Computed values

filled beta-Mn-type Mo₃Pt₂N; r2SCAN; formation energy from the elements: -0.41 eV/atom